First-principles data

formula  case  theory  remark  core-level O 1s binding-energy shift (relative to its element's mean in the defect-free film) [eV]
low-density amorphous InGaZnO4 (4.75 g/cm³)  O atom (neighbours Zn at 1.91 Å (which has 4 O), In at 2.07 Å (4 O), In at 2.20 Å (5 O); 2.87 Å from the defect) at an O vacancy (charge 0; the missing O was bonded to 3 In; nearest metals In at 1.8 Å, In at 1.9 Å, In at 2.3 Å, Ga at 3.2 Å and Zn at 3.6 Å)  LAK ΔSCF on r²SCAN geometries  not checked against measurements; a learned potential made the glass  -0.65